First-principles data

Crystal; Space group; Method; Result
Ag7ZnAl4; C2/m; DFT-r2SCAN; electronic DOS at the Fermi energy 0.21 per eV per atom
Pb₂NpS₄; Pbam, orthorhombic; r²SCAN+rVV10; "number of electrons in occupied 3p states per S atom 4.6; S 3p-band center vs. VBM (occupied states) -2.52 eV"
Sr₂LaNbO₆; C2/m, monoclinic; DFT-r2SCAN; "K/G 2.82; longitudinal wave speed cL 5.95 km s⁻¹; shear wave velocity 2.92 km s⁻¹; Debye sound velocity vD 3.28 km s⁻¹; θ_Debye 394 K; minimum lattice thermal conductivity κ_min 1.1 W m-1 K-1"
Ti₂AuIn; P4/mmm, tetragonal; DFT-r2SCAN; "Re εr at 633 nm wavelength 0.36; imaginary relative permittivity (2nk) at 633 nm 15"
MgHf₂O₅; Cmcm, orthorhombic; DFT-r2SCAN; "modulus of elasticity in shear 68.8 GPa; tensile modulus 181 GPa; Poisson's coefficient ν 0.31; ρ 7.23 g cm⁻³; hydrostatic bulk modulus 159 GPa; universal anisotropy factor AU 0.58"
Ti₂Mn₃Co; R3̄m, rhombohedral; DFT-r2SCAN; "unscreened free-carrier plasma energy ħω_p 3.37 eV; minimum Drude plasma frequency over polarization directions 3.27 eV; lowest plasmon energy ħω_pl 9.39 eV; −ε1/ε2 at 633 nm 0.08; solar absorptance αs (opaque) 41 %; visible transmittance T_vis at a film thickness of 10 nm 20 %"
Rb2PbSi2O7; C2/c; r²SCAN shifted to the HSE06 gap; "refractive index n at 38° from [100] (λ = 589 nm) 1.78; refractive index at 589 nm for light polarized along b 1.80; refractive index at 589 nm at 22° to the c axis 1.80"
La₆TeSe₃S₂; C2/m, monoclinic; r²SCAN+rVV10; heat of formation -2.23 eV atom⁻¹